First-principles data

Q: What does ωB97M-V/C-PCM//B3LYP-D4 give for the aqueous oxidation of the Ge-Te bond of GeH2(OH)-TeGeH3 (a cluster model of GeTe) by H2O2 (3 further explicit waters, etchant at 1 mol/L, multistep oxidation) (remark: this method missed its lab check)?
A: The Gibbs energy of the fourth intermediate relative to the separated reactants (with the bond whole after the oxidant has split, 25 °C) is -122.0 kJ/mol, the Gibbs energy of the fifth transition state relative to the separated reactants (Ge-O forms, Ge-Te breaks and Te-O breaks, 25 °C) is -96.5 kJ/mol and the ΔG of the product complex vs. separated reactants (25 °C) is -205.8 kJ/mol.

Q: What does ωB97M-V/C-PCM//B3LYP-D4 give for Si–N bond cleavage in Si(NH2)3-NHSiH3 (a silicon nitride cluster model) by OH⁻ with N(CH3)4⁺ in aqueous solution (with 3 extra water molecules treated explicitly, 1 mol L⁻¹ preassembled etchant, via an associative pathway) (remark: this method missed its lab check)?
A: The ΔG(INT4) vs. separated reactants (adduct, 25 °C) is 70.6 kJ/mol, the ΔG(TS5, Si-N breaking) at 25 °C relative to separated reactants is 78.6 kJ/mol and the ΔG of the product complex vs. separated reactants (25 °C) is -22.8 kJ/mol.

Q: What does r²SCAN-D4/SMD//B3LYP-D4 give for H3O⁺-promoted acid hydrolysis of the Si–N bond at the SiF2-NH unit of the silicon nitride model ring SiF2NH(SiH2NH)2 in water (3 additional explicit water molecules, 1 M etchant, associative mechanism) (remark: this method missed its lab check)?
A: The ΔG(INT4) vs. separated reactants (adduct, 25 °C) is 23.0 kJ/mol, the relative Gibbs energy of intermediate 5 (adduct, 25 °C, separated reactants = 0) is 13.3 kJ/mol, the Gibbs energy of the fifth transition state relative to the separated reactants (Si-O forms, 25 °C) is 28.2 kJ/mol, the G(Int6, adduct) − G(separated reactants) at 25 °C is -26.2 kJ/mol, the Gibbs free energy of intermediate 7 (adduct) relative to the separated reactants at 25 °C is -4.6 kJ/mol and the Gibbs energy of the seventh transition state relative to the separated reactants (Si-N breaks, 25 °C) is 13.7 kJ/mol.

Q: What does PBE0-D3(BJ)/SMD//B3LYP-D4 give for the aqueous silicon nitride etch step in which water breaks the Si-N bond of the model cluster SiF3-N(SiH3)2 with the help of F⁻ (3 additional explicit water molecules, 1 M etchant, associative mechanism) (remark: this method missed its lab check)?
A: The ΔG(INT4) vs. separated reactants (adduct, 25 °C) is -19.2 kJ/mol, the relative Gibbs energy of intermediate 5 (adduct, 25 °C, separated reactants = 0) is 18.5 kJ/mol and the ΔG of the product complex vs. separated reactants (25 °C) is -28.4 kJ/mol.

Q: What does PBE0-D3(BJ)/SMD//B3LYP-D4 give for the aqueous cleavage of the Si-N bond of Si(NH2)2F-NHSiH3 (a cluster model of silicon nitride) by HF (6 further explicit waters, etchant at 1 mol/L, associative path) (remark: this method missed its lab check)?
A: The ΔG(INT4) vs. separated reactants (adduct, 25 °C) is -69.9 kJ/mol, the G(TS5) − G(separated reactants) for H transfer at 25 °C is -44.2 kJ/mol, the relative Gibbs energy of intermediate 5 (adduct, 25 °C, separated reactants = 0) is -40.0 kJ/mol, the Gibbs energy of the sixth transition state relative to the separated reactants (H transfer, 25 °C) is -33.8 kJ/mol, the G(Int6, adduct) − G(separated reactants) at 25 °C is -29.4 kJ/mol and the Gibbs energy of the seventh transition state relative to the separated reactants (Si-N breaks, 25 °C) is -11.7 kJ/mol.

Task: estimate the ωB97M-V/C-PCM//B3LYP-D4 result for Si–N bond cleavage in SiH(NH2)2-NHSiH3 (H-rich nitride or polysilazane model cluster) via acidic hydrolysis with aqueous H3O⁺ (3 additional explicit water molecules, 1 M etchant, associative mechanism) (remark: this method missed its lab check).
Answer: ΔG(INT4) vs. separated reactants (adduct, 25 °C) -37.7 kJ/mol, free energy of TS5 (3 H transfers) relative to isolated reactants at 25 °C -8.6 kJ/mol, relative Gibbs energy of intermediate 5 (adduct, 25 °C, separated reactants = 0) -89.7 kJ/mol, Gibbs free energy of TS6 (Si-N bond cleavage) relative to the separated reactants at 25 °C -75.7 kJ/mol and ΔG of the product complex vs. separated reactants (25 °C) -114.8 kJ/mol

Task: estimate the r²SCAN-D4/SMD//B3LYP-D4 result for the wet-etch step in which H3PO4 in water breaks the Si-O bond of SiF3-OGe(OH)3 (cluster model of the oxide formed on SiGe) (3 additional explicit water molecules, 1 M etchant, associative mechanism) (remark: this method missed its lab check).
Answer: ΔG(INT4) vs. separated reactants (adduct, 25 °C) 20.0 kJ/mol, ΔG(TS5, Si-O breaking) at 25 °C relative to separated reactants 27.7 kJ/mol and ΔG of the product complex vs. separated reactants (25 °C) 16.3 kJ/mol

Task: estimate the PBE0-D3(BJ)/SMD//B3LYP-D4 result for the aqueous cleavage of the Si-N bond of Si(NH2)3-NHSi(OH)3 (a cluster model of silicon nitride) by water (3 further explicit waters, in pure water, associative path) (remark: this method missed its lab check).
Answer: ΔG(INT4) vs. separated reactants (adduct, 25 °C) 2.3 kJ/mol, ΔG(TS5, Si-N breaking) at 25 °C relative to separated reactants 23.8 kJ/mol and ΔG of the product complex vs. separated reactants (25 °C) -70.4 kJ/mol

Task: estimate the PBE0-D3(BJ)/SMD//B3LYP-D4 result for the aqueous cleavage of the Si-N bond of Si(NH2)3-NH2 (a cluster model of silicon nitride) by water (helped by HF) (3 further explicit waters, etchant at 1 mol/L, associative path) (remark: this method missed its lab check).
Answer: ΔG(INT4) vs. separated reactants (adduct, 25 °C) -15.8 kJ/mol, ΔG‡ of TS3 (step with 2 H transfers) with respect to the separated reactants at 25 °C -12.7 kJ/mol, relative Gibbs energy of intermediate 5 (adduct, 25 °C, separated reactants = 0) -70.2 kJ/mol, G_rel of the 4th TS (Si–N bond-breaking step, 25 °C, separated reactants as reference) -29.4 kJ/mol and ΔG of the product complex vs. separated reactants (25 °C) -108.4 kJ/mol

Q: What does LC-ωPBE-D3(BJ)/SMD//B3LYP-D4 give for H2SO4-mediated Si–N bond cleavage in the Si(NH2)2F-NHSiH3 cluster model of SiN_x in water (with 3 extra water molecules treated explicitly, 1 mol L⁻¹ preassembled etchant, via an associative pathway) (remark: this method missed its lab check)?
A: The ΔG(INT4) vs. separated reactants (adduct, 25 °C) is -76.1 kJ/mol, the relative Gibbs energy of intermediate 5 (adduct, 25 °C, separated reactants = 0) is -90.4 kJ/mol, the Gibbs energy of the sixth transition state relative to the separated reactants (3 H transfers, 25 °C) is -67.8 kJ/mol, the G(Int6, adduct) − G(separated reactants) at 25 °C is -126.6 kJ/mol, the Gibbs energy of the seventh transition state relative to the separated reactants (Si-N breaks, 25 °C) is -84.1 kJ/mol and the ΔG of the product complex vs. separated reactants (25 °C) is -103.9 kJ/mol.

Task: estimate the LC-ωPBE-D3(BJ)/SMD//B3LYP-D4 result for hydrolytic Si–N scission mediated by aqueous H3PO4 in a Si(NHSiH3)(NH2)2-NHSiH3 cluster representing silicon nitride (3 additional explicit water molecules, 1 M etchant, associative mechanism) (remark: this method missed its lab check).
Answer: ΔG(INT4) vs. separated reactants (adduct, 25 °C) -27.2 kJ/mol, relative Gibbs energy of intermediate 5 (adduct, 25 °C, separated reactants = 0) -35.5 kJ/mol, Gibbs free energy of TS6 (Si-N bond cleavage) relative to the separated reactants at 25 °C -21.9 kJ/mol and ΔG of the product complex vs. separated reactants (25 °C) -85.4 kJ/mol

Task: estimate the r²SCAN-D4/SMD//B3LYP-D4 result for the aqueous cleavage of the Si-O bond of Si(CH2SiH3)(OH)2-OSiH3 (a cluster model of a low-k film or a silane's monolayer) by HF with H3O⁺ (with 3 extra water molecules treated explicitly, 1 mol L⁻¹ preassembled etchant, via an associative pathway) (remark: this method missed its lab check).
Answer: ΔG(INT4) vs. separated reactants (adduct, 25 °C) 45.1 kJ/mol and ΔG of the product complex vs. separated reactants (25 °C) 8.6 kJ/mol

Q: What does ωB97M-V/SMD//B3LYP-D4 give for the aqueous cleavage of the Si-N bond of Si(NH2)2-NH in the ring Si(NH2)2NH(SiH2NH) (a cluster model of silicon nitride) by acid hydrolysis with H3O⁺ (3 further explicit waters, etchant at 1 mol/L, associative path) (remark: this method missed its lab check)?
A: The ΔG(INT4) vs. separated reactants (adduct, 25 °C) is -98.3 kJ/mol, the ΔG(TS5, Si-N breaking) at 25 °C relative to separated reactants is -94.1 kJ/mol and the ΔG of the product complex vs. separated reactants (25 °C) is -167.7 kJ/mol.

Q: What does r²SCAN-D4/SMD//B3LYP-D4 give for the aqueous-phase reaction of HF with the cyclic silicon nitride cluster Si(NH2)2NH(SiH2NH)2 that breaks the Si–N bond of Si(NH2)2-NH (3 additional explicit water molecules, 1 M etchant, associative mechanism) (remark: this method missed its lab check)?
A: The ΔG(INT4) vs. separated reactants (adduct, 25 °C) is -11.9 kJ/mol and the ΔG of the product complex vs. separated reactants (25 °C) is -88.6 kJ/mol.

Task: estimate the ωB97M-V/C-PCM//B3LYP-D4 result for hydrolytic Si–N scission mediated by aqueous NH3 in a Si(NH2)2(OH)-NHSiH3 cluster representing silicon nitride (3 additional explicit water molecules, 1 M etchant, associative mechanism) (remark: this method missed its lab check).
Answer: ΔG(INT4) vs. separated reactants (adduct, 25 °C) 27.2 kJ/mol, ΔG(TS5, Si-N breaking) at 25 °C relative to separated reactants 32.4 kJ/mol and ΔG of the product complex vs. separated reactants (25 °C) -17.6 kJ/mol

Q: What does LC-ωPBE-D3(BJ)/SMD//B3LYP-D4 give for the breaking of the Ge-Sn bond in a cluster model of GeSn, GeF3-SnH3, on reaction with HF in the aqueous phase (3 additional explicit water molecules, 1 M etchant, associative mechanism) (remark: this method missed its lab check)?
A: The Gibbs energy of the fourth intermediate relative to the separated reactants (with the bond broken and a new group on the center, 25 °C) is 188.0 kJ/mol and the ΔG of the product complex vs. separated reactants (25 °C) is 19.9 kJ/mol.

Q: What does ωB97M-V/C-PCM//B3LYP-D4 give for the H3O⁺-assisted cleavage of the Si–N bond of Si(NH2)2F-NH2 (a Si3N4 model cluster) by HF in water (with 3 extra water molecules treated explicitly, 1 mol L⁻¹ preassembled etchant, via an associative pathway) (remark: this method missed its lab check)?
A: The ΔG(INT4) vs. separated reactants (adduct, 25 °C) is -119.4 kJ/mol, the ΔG‡ of TS3 (step with 3 H transfers) with respect to the separated reactants at 25 °C is -102.7 kJ/mol, the relative Gibbs energy of intermediate 5 (adduct, 25 °C, separated reactants = 0) is -192.0 kJ/mol, the G_rel of the 4th TS (Si–N bond-breaking step, 25 °C, separated reactants as reference) is -138.9 kJ/mol and the ΔG of the product complex vs. separated reactants (25 °C) is -201.4 kJ/mol.

Q: What does r²SCAN-D4/SMD//B3LYP-D4 give for the aqueous cleavage of the Si-O bond of Si(NH2)3-OSiH3 (a cluster model of silicon oxynitride) by HF with H3O⁺ (3 further explicit waters, etchant at 1 mol/L, its parts already together, associative path) (remark: this method missed its lab check)?
A: The ΔG(INT4) vs. separated reactants (adduct, 25 °C) is -94.5 kJ/mol, the G(TS5) − G(separated reactants) for H transfer at 25 °C is -83.7 kJ/mol, the relative Gibbs energy of intermediate 5 (adduct, 25 °C, separated reactants = 0) is -77.7 kJ/mol, the Gibbs free energy of TS6 (Si-O bond cleavage) relative to the separated reactants at 25 °C is -70.6 kJ/mol and the ΔG of the product complex vs. separated reactants (25 °C) is -150.8 kJ/mol.

Task: estimate the r²SCAN-D4/SMD//B3LYP-D4 result for F⁻-mediated hydrolysis of the Si–O linkage in the SiO2 model compound SiF3-OSiH3 under aqueous conditions (3 additional explicit water molecules, 1 M etchant, associative mechanism) (remark: this method missed its lab check).
Answer: ΔG(INT4) vs. separated reactants (adduct, 25 °C) -19.7 kJ/mol, relative Gibbs energy of intermediate 5 (adduct, 25 °C, separated reactants = 0) 14.2 kJ/mol, Gibbs free energy of TS6 (Si-O bond cleavage) relative to the separated reactants at 25 °C 16.5 kJ/mol and ΔG of the product complex vs. separated reactants (25 °C) -15.0 kJ/mol

Q: What does ωB97M-V/SMD//B3LYP-D4 give for the aqueous cleavage of the Si-O bond of Si(OSiH3)F2-OSiH3 (a cluster model of SiO2) by water (helped by NH4⁺) (3 additional explicit water molecules, 1 M etchant, associative mechanism) (remark: this method missed its lab check)?
A: The ΔG(INT4) vs. separated reactants (adduct, 25 °C) is 52.6 kJ/mol, the G_rel of the 4th TS (Si–O bond-breaking step, 25 °C, separated reactants as reference) is 55.0 kJ/mol and the ΔG of the product complex vs. separated reactants (25 °C) is 37.8 kJ/mol.

Q: What does PBE0-D3(BJ)/SMD//B3LYP-D4 give for the breaking of the Si-N bond by F⁻(aq) in silicon nitride modeled as the cluster Si(NH2)3-NHSi(OH)3 (3 additional explicit water molecules, 1 M etchant, associative mechanism) (remark: this method missed its lab check)?
A: The ΔG(INT4) vs. separated reactants (adduct, 25 °C) is 21.8 kJ/mol, the ΔG(TS5, Si-N breaking) at 25 °C relative to separated reactants is 31.6 kJ/mol and the ΔG of the product complex vs. separated reactants (25 °C) is -30.1 kJ/mol.

Q: What does PBE0-D3(BJ)/SMD//B3LYP-D4 give for the splitting of Si(OH)F2-OSiH3 (model cluster for SiO2) at its Si–O bond by aqueous HF with two etchant molecules taking part (with 3 extra water molecules treated explicitly, 1 mol L⁻¹ preassembled etchant, via an associative pathway) (remark: this method missed its lab check)?
A: The ΔG(INT4) vs. separated reactants (adduct, 25 °C) is 14.8 kJ/mol, the relative Gibbs energy of intermediate 5 (adduct, 25 °C, separated reactants = 0) is -1.8 kJ/mol, the Gibbs energy of the sixth transition state relative to the separated reactants (Si-O breaks and H transfer, 25 °C) is 27.7 kJ/mol and the ΔG of the product complex vs. separated reactants (25 °C) is 1.3 kJ/mol.

Q: What does ωB97M-V/C-PCM//B3LYP-D4 give for Si-N scission by HF (aqueous, H-rich nitride or polysilazane cluster model SiH(NH2)2-NHSiH3) (3 additional explicit water molecules, 1 M etchant, associative mechanism) (remark: this method missed its lab check)?
A: The ΔG(INT4) vs. separated reactants (adduct, 25 °C) is -14.3 kJ/mol, the Gibbs energy of the fifth transition state relative to the separated reactants (Si-N breaks and H transfer, 25 °C) is -3.4 kJ/mol and the ΔG of the product complex vs. separated reactants (25 °C) is -85.9 kJ/mol.

Q: What does LC-ωPBE-D3(BJ)/SMD//B3LYP-D4 give for OH⁻ attack on a SiF3-SnH3 cluster representing SiGeSn with Si–Sn bond rupture in aqueous medium (3 additional explicit water molecules, 1 M etchant, associative mechanism) (remark: this method missed its lab check)?
A: The Gibbs energy of the fourth intermediate relative to the separated reactants (with the bond broken and a new group on the center, 25 °C) is -42.5 kJ/mol, the G(TS5) − G(separated reactants) for H transfer at 25 °C is -48.5 kJ/mol and the ΔG of the product complex vs. separated reactants (25 °C) is -156.4 kJ/mol.